DFT results

Q: What does PBEsol give for Co3NbRuTa (No. 13) (2:2 superlattice) (remark: doubtful)?
A: The magnetic moment per atom is 0.1 μB per atom.

Task: estimate the HISS result for Co4FeGa2Zn (No. 123).
Answer: magnetic moment per atom 1.1 μB per atom